Calculated properties

ordered InP0.25As0.25Sb0.5 in Pmm2 by optPBE-vdW => lowest optical phonon frequency at Γ (imaginary shown as negative) 33.54 cm^-1
Cd2BeSe3 in Cc by LDA => directional harmonic mean hole mass ⟨1/m_h*⟩⁻¹ 0.315 m0